Computed values

DFT (r2SCAN) run on La2Cu3AuSn4 intermetallic [No. 115] finished: DOS at EF = 0.37 per eV per atom
DFT (r2SCAN) run on platinum telluride (Pt3Te2) [No. 15] finished: DOS at EF = 0.40 per eV per atom
DFT (r2SCAN) run on La2YGa4 intermetallic [No. 71] finished: DOS at EF = 0.70 per eV per atom
DFT (r2SCAN) run on Ca3Ag8Al intermetallic [No. 160] finished: DOS at EF = 0.40 per eV per atom